Calculated properties

interstitial H in a-InGaZnO$_{4}$ at a reduced density of 5.24 g/cm³ by HSE06 (remark: a learned potential made the glass; not checked against measurements; leaves out levels buried in the valence band; some of its traps are shallow in r2SCAN, and may ionise in a larger cell) => standard deviation over sites of the filled Kohn-Sham defect level (charge -1, as a hydroxyl beside two trapped electrons) 0.44 eV